| formula | symmetry | case | theory | remark | result |
|---|---|---|---|---|---|
| Ag2Sn3Pb | Pn-3m | on the lattice of Cu2Sn3Pb | PET-OMat-S (machine-learned potential) | - | elastic constant C11 119.9 GPa; elastic constant C12 91.13 GPa; elastic constant C44 -3.62 GPa |
| carbon bisulfide | P42/mnm | - | DFT-LDA | doubtful | hole mass (harmonic mean over directions) 0.967 m_e |
| B5PAs3Sb | R3m | +1% biaxial strain in the (0001) plane, other dimensions held | GFN1-xTB (tight binding) | - | hole mass (harmonic mean over directions) 0.190 m_e |
| PtPdIr6Si4 | Pm | - | r2SCAN meta-GGA | - | energy of formation -0.5 eV per atom |